Compound & Symmetry & Method & Computed energy band gap [eV] & lab value \\
\hline
Rb2(N3)(OCN) & Fmm2 & r2SCAN+rVV10 & 4.94 & - \\
LiSbO3 & Pnma & hybrid DFT (HSE06) & 3.82 & - \\
Rb2Rh4P3 & I4/mmm & DFT (r2SCAN) & 0.00 & - \\
GaSe & P$\bar{3}$m1 & HSE06+D3 & 1.56 & GaSe (phase not stated): band gap 2.02 eV (298 K) \\
K2NiS2 & Ibam & hybrid DFT (HSE06) & 2.46 & - \\
Ga$_{2}$GeI$_{2}$ & I$\bar{4}$m2 & hybrid DFT (HSE06) & 1.66 & - \\
anhydrite (CaSO$_{4}$) & - & hybrid DFT (HSE06) & 8.09 & - \\
SrPbO$_{2}$ & C2/c & DFT (r2SCAN) & 1.81 & - \\
Tl2PbSiS4 & Cm & r2SCAN+rVV10 & 1.44 & - \\
Rh$_{3}$Tl$_{2}$Pb & P6/mmm & DFT (PBEsol) & 0.00 & - \\
orthorhombic NiGe & Pnma & DFT (r2SCAN) & 0.00 & - \\
CsMgAs & P4/nmm & r2SCAN+rVV10 & 1.45 & - \\